First-principles data

orthorhombic diiron silicide (space group Cmcm) | r²SCAN | interband ε_2 at 0.5 eV 54 | interband ε_2 at 0.75 eV 31 | interband ε_2 at 1 eV 25 | interband ε_2 at 1.25 eV 22 | interband ε_2 at 1.5 eV 20 | interband ε_2 at 2 eV 16
LiEuAsS3 (space group P21/c) | r²SCAN | interband ε_2 at 0.5 eV 5.7 | interband ε_2 at 0.75 eV 4.6 | interband ε_2 at 1 eV 3.4 | interband ε_2 at 1.25 eV 2.1 | interband ε_2 at 1.5 eV 1.6 | interband ε_2 at 2 eV 1.2